Compound & Functional & Surface formation energy [J/m^2] & Potential for clearing [eV] & Mean surface stress τ [N/m] & Distance to the nearest phase transition [eV] & seg. energy [eV] \\
\hline
Sn in the Si(001) surface at a strain of +0.3% and Sb chemical potential Δμ = −0.39 eV & r2SCAN & 0.705 & -1.08 & -0.207 & 0.69 & -0.328 \\